Mn2NbTa (P4/mmm, No. 123) / DFT-r2SCAN / unscreened free-electron (Drude) plasma energy 4.86 eV / ħω of the lowest plasmon 22.04 eV / solar absorptivity of the opaque material 42 % / VLT (10 nm film) 9 % / width of the hyperbolic frequency range 0.00 eV / average interband ε₂ between 800 and 2500 nm 13
Al2CuMn (P4/mmm, No. 123) / DFT-r2SCAN / unscreened free-electron (Drude) plasma energy 6.21 eV / smallest principal Drude plasma energy ħω_p 5.81 eV / ħω of the lowest plasmon 17.57 eV / solar absorptivity of the opaque material 41 % / VLT (10 nm film) 25 % / width of the hyperbolic frequency range 0.00 eV
Al4ZnNi2Hf (I4/mmm, No. 139) / DFT-r2SCAN / unscreened free-electron (Drude) plasma energy 4.57 eV / smallest principal Drude plasma energy ħω_p 3.59 eV / ħω of the lowest plasmon 17.10 eV / solar absorptivity of the opaque material 46 % / VLT (10 nm film) 27 % / width of the hyperbolic frequency range 0.00 eV
CuTi4Hf (P4/mmm, No. 123) / DFT-r2SCAN / unscreened free-electron (Drude) plasma energy 3.34 eV / smallest principal Drude plasma energy ħω_p 3.14 eV / ħω of the lowest plasmon 16.67 eV / plasmonic FOM (−Re ε/Im ε) at 633 nm 0.29 / solar absorptivity of the opaque material 38 % / VLT (10 nm film) 25 %
ZnAuPdMg (Pmmm, No. 47) / DFT-r2SCAN / unscreened free-electron (Drude) plasma energy 8.02 eV / smallest principal Drude plasma energy ħω_p 7.52 eV / plasmonic FOM (−Re ε/Im ε) at 633 nm 0.99 / solar absorptivity of the opaque material 22 % / VLT (10 nm film) 38 % / width of the hyperbolic frequency range 0.00 eV
La2AgIn2 (C2/m) / DFT-r2SCAN / unscreened free-electron (Drude) plasma energy 2.33 eV / smallest principal Drude plasma energy ħω_p 1.88 eV / ħω of the lowest plasmon 11.39 eV / plasmonic FOM (−Re ε/Im ε) at 633 nm 0.06 / solar absorptivity of the opaque material 46 % / VLT (10 nm film) 29 %
RuRh4Pt4 (I4/mmm) / DFT-r2SCAN / unscreened free-electron (Drude) plasma energy 6.24 eV / smallest principal Drude plasma energy ħω_p 6.18 eV / plasmonic FOM (−Re ε/Im ε) at 633 nm 0.97 / solar absorptivity of the opaque material 18 % / VLT (10 nm film) 11 % / width of the hyperbolic frequency range 0.00 eV
Al2Ru3Sc (Cmmm, No. 65) / DFT-r2SCAN / unscreened free-electron (Drude) plasma energy 5.26 eV / smallest principal Drude plasma energy ħω_p 4.51 eV / plasmonic FOM (−Re ε/Im ε) at 633 nm 0.04 / solar absorptivity of the opaque material 42 % / VLT (10 nm film) 40 % / average interband ε₂ between 800 and 2500 nm 29
PtPdLi2H6 (R-3, No. 148) / DFT-r2SCAN / unscreened free-electron (Drude) plasma energy 5.30 eV / ħω of the lowest plasmon 4.08 eV / spectral width of the transmission window above the plasmon 0.00 eV / solar absorptivity of the opaque material 37 % / VLT (10 nm film) 27 % / width of the hyperbolic frequency range 0.00 eV
AgIrSr2N (P4/mmm, No. 123) / DFT-r2SCAN / unscreened free-electron (Drude) plasma energy 4.69 eV / smallest principal Drude plasma energy ħω_p 3.22 eV / ħω of the lowest plasmon 8.64 eV / plasmonic FOM (−Re ε/Im ε) at 633 nm 0.44 / solar absorptivity of the opaque material 47 % / VLT (10 nm film) 43 %
CaZr2S4 (Cmcm) / DFT-r2SCAN / unscreened free-electron (Drude) plasma energy 2.36 eV / smallest principal Drude plasma energy ħω_p 1.49 eV / ħω of the lowest plasmon 1.77 eV / spectral width of the transmission window above the plasmon 0.00 eV / solar absorptivity of the opaque material 65 % / VLT (10 nm film) 58 %
NiNbTi (Fmmm, No. 69) / DFT-r2SCAN / unscreened free-electron (Drude) plasma energy 3.03 eV / smallest principal Drude plasma energy ħω_p 2.72 eV / ħω of the lowest plasmon 9.71 eV / plasmonic FOM (−Re ε/Im ε) at 633 nm 0.32 / solar absorptivity of the opaque material 35 % / VLT (10 nm film) 18 %
PbTi2C MAX phase / DFT-r2SCAN / unscreened free-electron (Drude) plasma energy 4.48 eV / smallest principal Drude plasma energy ħω_p 2.67 eV / ħω of the lowest plasmon 15.91 eV / solar absorptivity of the opaque material 46 % / VLT (10 nm film) 27 % / width of the hyperbolic frequency range 0.00 eV
Lu3Ni7B2 (P63/mmc) / DFT-r2SCAN / unscreened free-electron (Drude) plasma energy 2.96 eV / smallest principal Drude plasma energy ħω_p 2.47 eV / ħω of the lowest plasmon 10.93 eV / plasmonic FOM (−Re ε/Im ε) at 633 nm 0.23 / solar absorptivity of the opaque material 39 % / VLT (10 nm film) 24 %
NiErGe2 (Cmcm, No. 63) / DFT-r2SCAN / unscreened free-electron (Drude) plasma energy 4.70 eV / smallest principal Drude plasma energy ħω_p 3.63 eV / ħω of the lowest plasmon 16.77 eV / solar absorptivity of the opaque material 44 % / VLT (10 nm film) 28 % / width of the hyperbolic frequency range 0.00 eV
Ni4La3P4O2 (I4/mmm, No. 139) / DFT-r2SCAN / unscreened free-electron (Drude) plasma energy 3.70 eV / smallest principal Drude plasma energy ħω_p 0.32 eV / ħω of the lowest plasmon 15.60 eV / solar absorptivity of the opaque material 51 % / VLT (10 nm film) 52 % / width of the hyperbolic frequency range 0.46 eV
Nb4CTe5 (C2/m, No. 12) / DFT-r2SCAN / unscreened free-electron (Drude) plasma energy 2.27 eV / smallest principal Drude plasma energy ħω_p 1.76 eV / ħω of the lowest plasmon 19.09 eV / solar absorptivity of the opaque material 54 % / VLT (10 nm film) 30 % / width of the hyperbolic frequency range 0.00 eV
AuLaGe (P-6m2, No. 187) / DFT-r2SCAN / unscreened free-electron (Drude) plasma energy 2.92 eV / smallest principal Drude plasma energy ħω_p 2.60 eV / ħω of the lowest plasmon 12.20 eV / solar absorptivity of the opaque material 52 % / VLT (10 nm film) 34 % / width of the hyperbolic frequency range 0.00 eV
Ca2PdPtZn (Imm2) / DFT-r2SCAN / unscreened free-electron (Drude) plasma energy 5.12 eV / smallest principal Drude plasma energy ħω_p 4.36 eV / ħω of the lowest plasmon 8.81 eV / plasmonic FOM (−Re ε/Im ε) at 633 nm 0.23 / solar absorptivity of the opaque material 42 % / VLT (10 nm film) 42 %
ZnZr3S (Cmcm, No. 63) / DFT-r2SCAN / unscreened free-electron (Drude) plasma energy 3.05 eV / smallest principal Drude plasma energy ħω_p 2.35 eV / ħω of the lowest plasmon 17.56 eV / solar absorptivity of the opaque material 46 % / VLT (10 nm film) 27 % / width of the hyperbolic frequency range 0.00 eV
MnCrAs2 (P-3m1, No. 164) / DFT-r2SCAN / unscreened free-electron (Drude) plasma energy 4.42 eV / ħω of the lowest plasmon 18.71 eV / solar absorptivity of the opaque material 48 % / VLT (10 nm film) 32 % / width of the hyperbolic frequency range 0.00 eV / average interband ε₂ between 800 and 2500 nm 22
Pt5Pd (Cmmm, No. 65) / DFT-r2SCAN / unscreened free-electron (Drude) plasma energy 8.43 eV / smallest principal Drude plasma energy ħω_p 7.53 eV / ħω of the lowest plasmon 22.96 eV / plasmonic FOM (−Re ε/Im ε) at 633 nm 1.6 / solar absorptivity of the opaque material 16 % / VLT (10 nm film) 20 %
GaMo2Ti (Ama2, No. 40) / DFT-r2SCAN / unscreened free-electron (Drude) plasma energy 3.05 eV / smallest principal Drude plasma energy ħω_p 2.80 eV / ħω of the lowest plasmon 20.47 eV / solar absorptivity of the opaque material 39 % / VLT (10 nm film) 16 % / width of the hyperbolic frequency range 0.00 eV
ZnIrMg6 (I4/mmm, No. 139) / DFT-r2SCAN / unscreened free-electron (Drude) plasma energy 5.96 eV / smallest principal Drude plasma energy ħω_p 4.33 eV / ħω of the lowest plasmon 12.72 eV / plasmonic FOM (−Re ε/Im ε) at 633 nm 0.72 / solar absorptivity of the opaque material 27 % / VLT (10 nm film) 20 %
Zn2Au2Ba (I4/mmm, No. 139) / DFT-r2SCAN / unscreened free-electron (Drude) plasma energy 5.25 eV / smallest principal Drude plasma energy ħω_p 4.21 eV / ħω of the lowest plasmon 8.26 eV / plasmonic FOM (−Re ε/Im ε) at 633 nm 0.48 / solar absorptivity of the opaque material 32 % / VLT (10 nm film) 28 %
Cd3Y (Cmcm, No. 63) / DFT-r2SCAN / unscreened free-electron (Drude) plasma energy 4.67 eV / smallest principal Drude plasma energy ħω_p 4.03 eV / ħω of the lowest plasmon 10.47 eV / plasmonic FOM (−Re ε/Im ε) at 633 nm 0.56 / solar absorptivity of the opaque material 36 % / VLT (10 nm film) 31 %
La2GaGe3 (Fmmm) / DFT-r2SCAN / unscreened free-electron (Drude) plasma energy 3.82 eV / smallest principal Drude plasma energy ħω_p 3.33 eV / ħω of the lowest plasmon 13.45 eV / plasmonic FOM (−Re ε/Im ε) at 633 nm 0.40 / solar absorptivity of the opaque material 40 % / VLT (10 nm film) 29 %
AlZn3Y2 (Fmmm, No. 69) / DFT-r2SCAN / unscreened free-electron (Drude) plasma energy 4.21 eV / smallest principal Drude plasma energy ħω_p 4.07 eV / ħω of the lowest plasmon 13.46 eV / plasmonic FOM (−Re ε/Im ε) at 633 nm 0.50 / solar absorptivity of the opaque material 41 % / VLT (10 nm film) 45 %
AlZr2Hf3 (Cmmm, No. 65) / DFT-r2SCAN / unscreened free-electron (Drude) plasma energy 3.25 eV / smallest principal Drude plasma energy ħω_p 2.95 eV / ħω of the lowest plasmon 16.93 eV / plasmonic FOM (−Re ε/Im ε) at 633 nm 0.23 / solar absorptivity of the opaque material 38 % / VLT (10 nm film) 23 %
In2Ir2Mg3 (R-3m, No. 166) / DFT-r2SCAN / unscreened free-electron (Drude) plasma energy 4.97 eV / smallest principal Drude plasma energy ħω_p 2.98 eV / ħω of the lowest plasmon 13.30 eV / plasmonic FOM (−Re ε/Im ε) at 633 nm 0.16 / solar absorptivity of the opaque material 39 % / VLT (10 nm film) 28 %
Al2Y4La (R-3m, No. 166) / DFT-r2SCAN / unscreened free-electron (Drude) plasma energy 2.19 eV / smallest principal Drude plasma energy ħω_p 1.89 eV / ħω of the lowest plasmon 12.14 eV / solar absorptivity of the opaque material 43 % / VLT (10 nm film) 20 % / width of the hyperbolic frequency range 0.00 eV
ZnAgMgY (F-43m, No. 216) / DFT-r2SCAN / unscreened free-electron (Drude) plasma energy 5.04 eV / ħω of the lowest plasmon 11.91 eV / plasmonic FOM (−Re ε/Im ε) at 633 nm 0.52 / solar absorptivity of the opaque material 40 % / VLT (10 nm film) 49 % / average interband ε₂ between 800 and 2500 nm 31